Calculated properties

With PET-OMat-S (machine-learned potential), we obtain for Al10NiPtTi2 (I4/mmm, No. 139) a compression modulus of 110 GPa.
Calculations on AgO8Pd4 (C2/m, No. 12) with MACE-MPA-0 (machine-learned potential) yield a compression modulus of 63 GPa.
Calculations on In3Al3NP5 (P3m1) with PET-OMat-S (machine-learned potential) yield a compression modulus of 76 GPa.
With MACE-MPA-0+D3(BJ) (machine-learned potential), we obtain for Cl2IK3 (P-3m1, No. 164) a compression modulus of 17 GPa.